We ran rev-vdW-DF2 on N atom adsorbed on the clean Au(111) surface (adsorbate loading of 0.86 per nm²) (remark: the real surface's reconstruction is left out) and found that its shortest bond length between an N atom of the adsorbate and an Au atom of the surface is 2.05 angstrom.